When Cu$_{\mathrm{i}}$ in ferroelectric orthorhombic hafnia is calculated with r²SCAN (remark: this charge state isn't settled), the distance from the Cu atom to its nearest neighbour, O (charge -3) is 2.00 Å.
We ran DD-RSH-CAM on Cu on Y's site in rhombohedral YOF in R-3m (remark: this charge state isn't settled) and found that its distance from the Cu atom to its nearest neighbour, O (charge -2) is 2.11 Å, its displacement of the Cu atom from the lattice site (charge -2) is 0.54 Å, its distance from the Cu atom to its nearest neighbour, O (charge -4) is 2.10 Å and its displacement of the Cu atom from the lattice site (charge -4) is 0.51 Å.
We ran HSE on Cu$_{\mathrm{i}}$ in anatase titania in I4$_1$/amd and found that its distance from the Cu atom to its nearest neighbour, O (charge +3) is 1.80 Å, its distance from the Cu atom to its nearest neighbour, O (charge +2) is 1.90 Å and its distance from the Cu atom to its nearest neighbour, O (charge +1) is 2.00 Å.
We ran DD-RSH-CAM on Cu$_{\mathrm{Si}}$ in alpha-quartz silicon dioxide in P3$_2$21 and found that its distance from the Cu atom to its nearest neighbour, O (charge -2) is 1.87 Å and its displacement of the Cu atom from the lattice site (charge -2) is 0.27 Å.